DFT results

Task: estimate the PBE0 result for Sr3SeTe2 in P-3m1, #164 (with the lattice vectors of Ba3SeTe2).
Answer: theoretical band gap 3.40 eV